Computed values

Within HSE06, near-interfacial H_i defect in an a-La2O3/a-HfO2 stack (amorphous HfO2 layer, 5.2 Å away from interface 1, bonded to 1 oxygen when the charge is +1 and to 3 hafnium when it is -1) (remark: one site in one model; a metastable level; the H stays a proton, with its electrons on the stack's own atoms; this method missed its lab check) is found to have a thermodynamic transition level ε(0/-1) relative to the valence band maximum of amorphous La2O3 of 1.20 eV, a (0/-1) charge transition level below the CBM of amorphous La2O3 of 3.53 eV, a thermodynamic transition level ε(0/-1) relative to the valence band maximum of amorphous HfO2 of 1.87 eV and a (0/-1) charge transition level below the CBM of amorphous HfO2 of 3.68 eV.

Within HSE06, an O vacancy near the interface of amorphous La2O3 on amorphous SiO2 (6.0 Å into the amorphous SiO2 from interface 1, at a site bonded to 2 Si) (remark: one site in one model; this method missed its lab check) is found to have a thermodynamic transition level ε(+2/0) relative to the valence band maximum of amorphous La2O3 of 0.30 eV, a (+2/0) charge transition level below the CBM of amorphous La2O3 of 4.42 eV, a thermodynamic transition level ε(+2/0) relative to the valence band maximum of amorphous SiO2 of 2.30 eV and a (+2/0) charge transition level below the CBM of amorphous SiO2 of 5.18 eV.